Simulation summary

According to r²SCAN+rVV10, the (001) surface plane of Zn2Sn2Sb3As (C2, no. 5) (remark: may be polar) has a surface energy per unit area of 0.7 J/m^2.
According to r2SCAN meta-GGA, Fe2Co2Ge (R-3m, no. 166) has a surface energy of the most stable facet and termination of 1.62 J/m^2.